DFT results

formula  theory  remark  result
the reaction Si2H6* → 2 SiH3* on Ni/Si-terminated NiSi(010) (axes b < a < c)  rev-vdW-DF2  -  d(Si–Si) at the saddle point for the bond being cleaved 3.28 Å; imaginary frequency of the transition state (magnitude, rigid slab) 122 1/cm; net Bader charge of the adsorbate at the transition state 0.11 e; ZPVE correction to the forward barrier height -0.02 eV
step SiH3SiH* → SiH3* + SiH* on the tetragonal polymorph of MoSi2, (110) facet, Mo/Si-terminated  rev-vdW-DF2  -  d(Si–Si) at the saddle point for the bond being cleaved 3.28 Å; imaginary frequency of the transition state (magnitude, rigid slab) 175 1/cm; net Bader charge of the adsorbate at the transition state -0.37 e; ZPVE correction to the forward barrier height 0.01 eV
breakdown of surface-bound SiH3SiH to adsorbed SiH3 and SiH fragments on (010)-oriented ScSi (Sc/Si surface termination, unit cell edges c < a < b)  rev-vdW-DF2  the saddle has no imaginary mode on a rigid slab  d(Si–Si) at the saddle point for the bond being cleaved 3.12 Å; net Bader charge of the adsorbate at the transition state -1.49 e; ZPVE correction to the forward barrier height -0.04 eV
breakdown of SiH3SiH already adsorbed on Co/Si-terminated CoSi2(110) into SiH3* and SiH*  rev-vdW-DF2  the barrier may be far too high, as the path may not begin at the reactant's lowest pose  d(Si–Si) at the saddle point for the bond being cleaved 2.40 Å; imaginary frequency of the transition state (magnitude, rigid slab) 78 1/cm; net Bader charge of the adsorbate at the transition state 0.11 e; ZPVE correction to the forward barrier height 0.00 eV